Within r²SCAN+U, the (010) face of Fe₂P₂O₇ (iron(II) diphosphate) [P1̄] (top layer 2 O, then Fe) is found to have a filled surface states above valence top of 0.11 eV, an empty surface states below conduction bottom of 0.66 eV and a tensile surface stress averaged over directions of 3.1 N/m.

Within HSE06, N-site S paired with Al-site Ti in AlN (aluminium nitride) is found to have a binding energy (positive if they attract) (Fermi level at the valence band's top) of -0.50 eV, a binding energy (positive if they attract) (Fermi level at mid-gap) of -0.27 eV, a binding energy (positive if they attract) (Fermi level at the conduction band's bottom) of 1.13 eV and a binding energy (positive if they attract) (between neutral defects) of 1.78 eV.

Ca on Na's site in Na3OCl [Pm-3m] was studied in HSE06 (remark: further charges may be stable), where its transition level above valence band (+1/0) equals 3.56 eV and its transition level below conduction band (+1/0) equals 0.03 eV.

Bi₂NiO₆ [P4₂/mnm] was studied in r2SCAN, where its theoretical band gap with spin-orbit coupling equals 0.00 eV.

ordered SnTe₀.₅S₁.₅ [C2/m] was studied in HSE06, where its theoretical layer band gap equals 1.27 eV.

The (102) face of Sr₂Sc₂(B₂O₅)(BO₃)₂ [P1̄] (top layer O, then O and 2 O) was studied in r2SCAN, where its outer atoms move out from slab middle (O) equals -0.20 Å.

The (010) face of Cd₂SiO₄ (cadmium orthosilicate) [Fddd] (top layer 2 O, then Cd) was studied in r2SCAN, where its surface energy equals 0.92 J/m2.

Within r²SCAN+rVV10, the (001) face of ordered Mg₀.₇₅Cd₀.₂₅Te [P4̄m2] (top layer half a plane of Cd, then Te) is found to have a tensile surface stress averaged over directions of 0.0 N/m.